Calculated properties

PtRh4Zn5 in P4/mmm; r²SCAN (remark: metallic, and in good metals electrons carry most of the heat); bulk-to-shear modulus ratio 2.41; longitudinal wave velocity 5.16 km/s; transverse elastic wave velocity v_t 2.66 km/s; Debye sound velocity v_D 2.98 km/s; T_D 373 K; κ_min 1.0 W/mK
Al2Cl8Sr in P2/c; r2SCAN+rVV10; bulk-to-shear modulus ratio 2.46; longitudinal wave velocity 3.15 km/s; transverse elastic wave velocity v_t 1.62 km/s; Debye sound velocity v_D 1.81 km/s; T_D 179 K; κ_min 0.39 W/mK
Ge2MgMnO6 in C2/c; r2SCAN+U; bulk-to-shear modulus ratio 1.96; longitudinal wave velocity 6.64 km/s; transverse elastic wave velocity v_t 3.66 km/s; Debye sound velocity v_D 4.08 km/s; T_D 539 K; κ_min 1.5 W/mK
Cu2MnSiS4 in I-42m; r²SCAN; bulk-to-shear modulus ratio 2.67; longitudinal wave velocity 5.69 km/s; transverse elastic wave velocity v_t 2.84 km/s; Debye sound velocity v_D 3.19 km/s; T_D 360 K; κ_min 0.91 W/mK
Nd2O2S in P-3m1; r²SCAN; bulk-to-shear modulus ratio 1.92; longitudinal wave velocity 5.58 km/s; transverse elastic wave velocity v_t 3.10 km/s; Debye sound velocity v_D 3.45 km/s; T_D 387 K; κ_min 0.93 W/mK
Pt3SbSn2 in Cmcm; r²SCAN (remark: metallic, and in good metals electrons carry most of the heat); bulk-to-shear modulus ratio 3.16; longitudinal wave velocity 3.99 km/s; transverse elastic wave velocity v_t 1.88 km/s; Debye sound velocity v_D 2.12 km/s; T_D 231 K; κ_min 0.58 W/mK
NiSn2Sr in Cmcm; r²SCAN (remark: metallic, and in good metals electrons carry most of the heat); bulk-to-shear modulus ratio 1.98; longitudinal wave velocity 4.04 km/s; transverse elastic wave velocity v_t 2.22 km/s; Debye sound velocity v_D 2.47 km/s; T_D 254 K; κ_min 0.56 W/mK
spinel Co2MnS4; r²SCAN; bulk-to-shear modulus ratio 2.06; longitudinal wave velocity 6.19 km/s; transverse elastic wave velocity v_t 3.36 km/s; Debye sound velocity v_D 3.75 km/s; T_D 443 K; κ_min 1.1 W/mK
Al2Au4CuLa in R-3m; r²SCAN (remark: metallic, and in good metals electrons carry most of the heat); bulk-to-shear modulus ratio 3.01; longitudinal wave velocity 3.73 km/s; transverse elastic wave velocity v_t 1.79 km/s; Debye sound velocity v_D 2.01 km/s; T_D 225 K; κ_min 0.57 W/mK
AlSr2Zn3 in P-6m2; r²SCAN (remark: metallic, and in good metals electrons carry most of the heat); bulk-to-shear modulus ratio 1.91; longitudinal wave velocity 3.95 km/s; transverse elastic wave velocity v_t 2.19 km/s; Debye sound velocity v_D 2.44 km/s; T_D 247 K; κ_min 0.54 W/mK
F5SbZn in Cc; r²SCAN; bulk-to-shear modulus ratio 1.28; longitudinal wave velocity 2.83 km/s; transverse elastic wave velocity v_t 1.75 km/s; Debye sound velocity v_D 1.93 km/s; T_D 233 K; κ_min 0.58 W/mK
RuPd2In3 in P4/mmm; r²SCAN (remark: metallic, and in good metals electrons carry most of the heat); bulk-to-shear modulus ratio 2.90; longitudinal wave velocity 4.50 km/s; transverse elastic wave velocity v_t 2.19 km/s; Debye sound velocity v_D 2.46 km/s; T_D 284 K; κ_min 0.74 W/mK
LaS3Y in Pnma; r2SCAN+rVV10; bulk-to-shear modulus ratio 2.38; longitudinal wave velocity 5.11 km/s; transverse elastic wave velocity v_t 2.65 km/s; Debye sound velocity v_D 2.96 km/s; T_D 302 K; κ_min 0.68 W/mK
Ag2CuSc3 in P4/mmm; r²SCAN (remark: metallic, and in good metals electrons carry most of the heat); bulk-to-shear modulus ratio 2.41; longitudinal wave velocity 4.83 km/s; transverse elastic wave velocity v_t 2.50 km/s; Debye sound velocity v_D 2.80 km/s; T_D 312 K; κ_min 0.77 W/mK
CuRh2Sr2 in Immm; r²SCAN (remark: metallic, and in good metals electrons carry most of the heat); bulk-to-shear modulus ratio 2.37; longitudinal wave velocity 4.06 km/s; transverse elastic wave velocity v_t 2.11 km/s; Debye sound velocity v_D 2.36 km/s; T_D 250 K; κ_min 0.58 W/mK
GeLa2Te in R-3m; r2SCAN+rVV10 (remark: metallic, and in good metals electrons carry most of the heat); bulk-to-shear modulus ratio 1.69; longitudinal wave velocity 4.09 km/s; transverse elastic wave velocity v_t 2.35 km/s; Debye sound velocity v_D 2.62 km/s; T_D 244 K; κ_min 0.48 W/mK